[BEEF-vdW] PdAl3 (Pnma), (100) surface, 16.8 Å film: density of electronic states g(E) within roughly 0.2 eV on either side of the Fermi level = 0.335 states/eV per atom
[MS1] Pt₄Ni₄Ga intermetallic, (100) slab, thickness ≈ 8 Å, indices referred to the ordered cell, Au substituted for the outermost Ni: density of electronic states g(E) within roughly 0.2 eV on either side of the Fermi level = 0.782 states/eV per atom
[HSE06] Mg₃PdIn intermetallic, (001) slab, thickness ≈ 9 Å, indices referred to the ordered cell, Al substituted for the outermost In (remark: doubtful): density of electronic states g(E) within roughly 0.2 eV on either side of the Fermi level = 0.417 states/eV per atom
[PBEsol] Ta₄NbMo₅ intermetallic (#123), (1 0 1)-oriented surface, 9.4 Å thick layer: density of electronic states g(E) within roughly 0.2 eV on either side of the Fermi level = 0.884 states/eV per atom
[r2SCAN+rVV10] cobalt rhenium oxide (CoRe₂O₈) (#164), nanosheet, number of layers: 2: density of electronic states g(E) within roughly 0.2 eV on either side of the Fermi level = 0.262 states/eV per atom, spin polarization around the Fermi energy = -100 %, largest on-site spin moment = 2.706 μ_B
[vdW-DF3-opt1] ZrTi2Se6 (C2/m), sheet, 2 layers: density of electronic states g(E) within roughly 0.2 eV on either side of the Fermi level = 0.227 states/eV per atom
[LDA] SnAu intermetallic (#221), (1 1 0)-oriented surface, 14.8 Å thick layer: density of electronic states g(E) within roughly 0.2 eV on either side of the Fermi level = 0.444 states/eV per atom
[HSE06] Zr₄NiCu intermetallic (#97), (1 0 0)-oriented surface, 13.1 Å thick layer: density of electronic states g(E) within roughly 0.2 eV on either side of the Fermi level = 0.788 states/eV per atom
[AM05] LaFeAl₄ intermetallic (#51), (0 0 1)-oriented surface, 6.9 Å thick layer: density of electronic states g(E) within roughly 0.2 eV on either side of the Fermi level = 0.836 states/eV per atom, spin polarization around the Fermi energy = -12.14 %, largest on-site spin moment = 1.187 μ_B
[r2SCAN] barium cobalt silicide (BaCo₂Si₂), (101) slab, thickness ≈ 11 Å, indices referred to the ordered cell, Pb substituted for the outermost Si: density of electronic states g(E) within roughly 0.2 eV on either side of the Fermi level = 0.670 states/eV per atom
[LDA] Co₂Cu₅ intermetallic (#71), (1 0 0)-oriented surface, 4.9 Å thick layer (remark: doubtful): density of electronic states g(E) within roughly 0.2 eV on either side of the Fermi level = 1.139 states/eV per atom, spin polarization around the Fermi energy = -70.29 %
[r2SCAN] Sr3Ga4 (Immm), (100) surface, 4.3 Å film: density of electronic states g(E) within roughly 0.2 eV on either side of the Fermi level = 0.466 states/eV per atom
[r2SCAN+SOC] Ta3Ge2 (P4/mbm), (100) surface, 10.2 Å film: density of electronic states g(E) within roughly 0.2 eV on either side of the Fermi level = 0.467 states/eV per atom
[r2SCAN] ScAuZnIn intermetallic (#216) (remark: doubtful): density of electronic states g(E) within roughly 0.2 eV on either side of the Fermi level = 0.324 states/eV per atom, mean magnitude of the group velocity on the Fermi surface = 7.868 10⁵ m/s
[HSE06] MnIr₂Al₃ intermetallic (#123), (1 1 0)-oriented surface, 8.3 Å thick layer: density of electronic states g(E) within roughly 0.2 eV on either side of the Fermi level = 0.350 states/eV per atom, spin polarization around the Fermi energy = -17.49 %, largest on-site spin moment = 4.403 μ_B
[rev-vdW-DF2+U] TbGa₂ intermetallic (#191): density of electronic states g(E) within roughly 0.2 eV on either side of the Fermi level = 0.460 states/eV per atom, mean magnitude of the group velocity on the Fermi surface = 5.764 10⁵ m/s, spin polarization around the Fermi energy = -13.77 %, largest on-site spin moment = 5.975 μ_B
[PBEsol] ZrSi2 (Cmcm), (100) surface, 3.7 Å film (remark: doubtful): density of electronic states g(E) within roughly 0.2 eV on either side of the Fermi level = 0.857 states/eV per atom
[rVV10] silicon monotelluride (SiTe) (#166): density of electronic states g(E) within roughly 0.2 eV on either side of the Fermi level = 0.121 states/eV per atom
[PBEsol] PtZn₃ intermetallic (#139), (1 0 0)-oriented surface, 7.6 Å thick layer: density of electronic states g(E) within roughly 0.2 eV on either side of the Fermi level = 0.342 states/eV per atom
[HSE06] Nb8W (I4/mmm), (110) surface, 6.9 Å film: density of electronic states g(E) within roughly 0.2 eV on either side of the Fermi level = 0.941 states/eV per atom
[HSE06] yttrium zirconium nitride (YZr₄N₄) (#87), (0 0 1)-oriented surface, 6.8 Å thick layer: density of electronic states g(E) within roughly 0.2 eV on either side of the Fermi level = 0.243 states/eV per atom
[PBEsol] GePd₅RuSi₂ (#38): density of electronic states g(E) within roughly 0.2 eV on either side of the Fermi level = 0.461 states/eV per atom, modulus of rigidity (Hill average) = 46.68 GPa, Young's modulus (Voigt–Reuss–Hill average) = 129.7 GPa, ν (Hill average) = 0.389, polycrystalline longitudinal sound velocity = 5.101 km s⁻¹, aggregate shear-wave velocity VS = 2.172 km s⁻¹
[HSE06] PtIn2 (Fm-3m): density of electronic states g(E) within roughly 0.2 eV on either side of the Fermi level = 0.329 states/eV per atom, mean magnitude of the group velocity on the Fermi surface = 13.33 10⁵ m/s
[HSE06] RuNi₅ intermetallic (#59), (0 1 0)-oriented surface, 15.0 Å thick layer: density of electronic states g(E) within roughly 0.2 eV on either side of the Fermi level = 0.176 states/eV per atom, spin polarization around the Fermi energy = -2.09 %, largest on-site spin moment = 1.920 μ_B